## YbRu (space group Pm-3m)
r2SCAN results
absorption cross section per unit volume of a small sphere in water from 400 to 700 nm: 25 μm²/μm³
absorption cross section per unit volume of a small sphere in water from 700 to 1350 nm: 4.8 μm²/μm³

## SnTiHfO₆ (space group P4₂nm, #102)
r2SCAN results
magnitude of e²qQ/h at the Ti site: 12.6 MHz
highest pure quadrupole resonance frequency of titanium: 2.57 MHz
EFG V_zz (Sn): -4.46 ×10²¹ V/m²
Sn quadrupolar asymmetry parameter η_Q: 0.26

## TlRbSe₄ (space group Cm, #8)
HSE06 results
theoretical bandgap: 0.13 eV

## WO₂ (space group Fm3̄m, #225)
HSE06 results
theoretical bandgap: 2.29 eV

## YAgNpS4 (space group Imma)
r2SCAN+rVV10 results
per-atom electron population of the occupied S(3p) states: 4.6
sulfur 3p band centre (filled states only, valence band top at zero): -2.30 eV

## Au₂RuLa₈C (space group P1̄, #2)
r2SCAN results
worst-axis resistivity scaling figure of merit ρ_0 × λ: 41.8 ×10⁻¹⁶ Ω m²
current spin polarization: -8 %

## AlPtNbTi (space group Pmmm, #47)
r2SCAN results
average Bader charge of Ti: 1.25 e
average Bader charge of Nb: 0.36 e
average Bader charge of Pt: -2.46 e
average Bader charge of Al: 0.84 e

## Sr3As2F (space group C2/c)
r2SCAN+rVV10 results
Sr–F nearest-neighbor distance: 2.40 Å
smallest arsenic–arsenic separation d_min: 2.58 Å
Sr–As nearest-neighbor distance: 3.07 Å